DFT results

Cd3S2Te [Imm2], (100) surface, 6.4 Å film by r2SCAN => electron affinity (EA) 3.8 eV